Simulation summary

According to PBEsol+U, tetragonal Hf4TiSnSi2O16 (P-4m2) (remark: doubtful: it includes the strain energy of another functional's geometry) has a mixing energy relative to Hf2SnSiO8 and Hf2TiSiO8 in the I-4m2 structure of 2.414 meV per atom.